{"formula": "Mo2O3", "sg": "R-3c", "xc": "r²SCAN linear response", "spin-wave velocity vsw from linear-response theory [km/s]": 120.6}